DFT results

When an interstitial Cl atom (Cl_i) in wurtzite aluminium nitride (P63mc, hexagonal) is calculated with DFT-r2SCAN (remark: this charge state isn't settled), the Bader charge of the Cl atom in charge state +2 is -0.18 e.

When an interstitial Cl atom (Cl_i) in ordered Mg0.75Cd0.25Te (P-43m, cubic) (ordered alloy) is calculated with r2SCAN+rVV10 (remark: the guest may have taken a host atom's site), the Bader charge of the Cl atom in charge state +1 is -0.91 e.